We ran r2SCAN meta-GGA on non-crystalline nickel-palladium (80 at.% Ni and 20 at.% Pd) (remark: a learned potential made the glass) and found that its density is 9.633 g/cm^3, its CN_avg is 12.2, its avg. bond length is 2.538 Å and its ΔE_form is 0.120 eV per atom.
When tin indium zinc oxide glass (In/(Sn+In+Zn) = 0.32, Zn/(Sn+In+Zn) = 0.31) is calculated with r²SCAN+rVV10 (remark: a learned potential made the glass), the density is 6.501 g/cm^3, the E-modulus is 113 GPa, the mean coordination of the cations is 5.39, the avg. bond length is 2.085 Å and the ΔE_form is -1.72 eV per atom.
We ran r2SCAN meta-GGA on non-crystalline Fe₀.₈₁B₀.₁₄C₀.₀₅ (remark: a learned potential made the glass) and found that its density is 7.359 g/cm^3, its CN_avg is 12.0, its avg. bond length is 2.483 Å and its ΔE_form is 0.0822 eV per atom.
We ran r²SCAN+rVV10 on Ge₀.₄₅Se₀.₃₆Te₀.₁₉ glass (remark: a learned potential made the glass) and found that its density is 4.980 g/cm^3, its E-modulus is 27.8 GPa, its CN_avg is 2.88, its avg. bond length is 2.548 Å and its ΔE_form is -0.0821 eV per atom.
We ran r²SCAN+rVV10 on amorphous Ge33In18Te49 (remark: a learned potential made the glass) and found that its density is 5.616 g/cm^3, its E-modulus is 28.4 GPa, its CN_avg is 3.24, its avg. bond length is 2.763 Å and its ΔE_form is -0.0709 eV per atom.
When Te₀.₄₁Ge₀.₂₉Sb₀.₂₃In₀.₀₇ glass is calculated with r²SCAN+rVV10 (remark: a learned potential made the glass), the density is 5.748 g/cm^3, the E-modulus is 31.2 GPa, the CN_avg is 3.11, the avg. bond length is 2.767 Å and the ΔE_form is 0.0181 eV per atom.
We ran r²SCAN+rVV10 on hafnium silicon zirconium oxynitride glass (Hf₀.₆₄Si₀.₂₇Zr₀.₀₉O₁.₈₂₅N₀.₁₁₇) (remark: a learned potential made the glass) and found that its density is 7.083 g/cm^3, its E-modulus is 121 GPa, its mean coordination of the cations is 5.56, its avg. bond length is 2.016 Å and its ΔE_form is -3.35 eV per atom.
When amorphous Ge38Se40Te22 is calculated with r²SCAN+rVV10 (remark: a learned potential made the glass), the density is 4.704 g/cm^3, the E-modulus is 19.7 GPa, the CN_avg is 2.74, the avg. bond length is 2.492 Å and the ΔE_form is -0.0955 eV per atom.
We ran r²SCAN+rVV10 on amorphous Hf88Te12 oxide (remark: a learned potential made the glass) and found that its density is 8.736 g/cm^3, its E-modulus is 124 GPa, its mean coordination of the cations is 6.11, its avg. bond length is 2.093 Å and its ΔE_form is -3.40 eV per atom.
We ran r²SCAN+rVV10 on amorphous Hf68Ba32 oxide (remark: a learned potential made the glass) and found that its density is 7.868 g/cm^3, its E-modulus is 91.6 GPa, its mean coordination of the cations is 6.52, its avg. bond length is 2.350 Å and its ΔE_form is -3.60 eV per atom.
When non-crystalline Fe₀.₆₅Ni₀.₂₃P₀.₁₂ is calculated with r2SCAN meta-GGA (remark: a learned potential made the glass), the density is 7.595 g/cm^3, the CN_avg is 12.4, the avg. bond length is 2.550 Å and the ΔE_form is -0.0600 eV per atom.
We ran r²SCAN+rVV10 on Se₀.₅₃Ge₀.₂₈S₀.₁₉ glass (remark: a learned potential made the glass) and found that its density is 3.766 g/cm^3, its E-modulus is 13.6 GPa, its CN_avg is 2.56, its avg. bond length is 2.334 Å and its ΔE_form is -0.191 eV per atom.
We ran a learned potential on Al₀.₅₅Ta₀.₄₅Ox glass and found that its density is 5.327 g/cm^3, its number density is 74.26 atoms/nm³ and its average cation CN is 4.922.
We ran r²SCAN+rVV10 on amorphous Zr65Ga19Ta16 oxide (remark: a learned potential made the glass) and found that its density is 6.081 g/cm^3, its E-modulus is 128 GPa, its mean coordination of the cations is 6.21, its avg. bond length is 2.081 Å and its ΔE_form is -3.27 eV per atom.
When In₀.₅₂Ge₀.₂₇Sn₀.₁₃Ga₀.₀₈Ox glass is calculated with r²SCAN+rVV10 (remark: a learned potential made the glass), the density is 6.089 g/cm^3, the E-modulus is 99.8 GPa, the mean coordination of the cations is 5.27, the avg. bond length is 2.045 Å and the ΔE_form is -1.79 eV per atom.
When aluminum boron oxynitride glass (Al₀.₈B₀.₂O₁.₀₉₁N₀.₂₇₃) is calculated with r²SCAN+rVV10 (remark: a learned potential made the glass), the density is 2.929 g/cm^3, the E-modulus is 150 GPa, the mean coordination of the cations is 4.18, the avg. bond length is 1.767 Å and the ΔE_form is -2.66 eV per atom.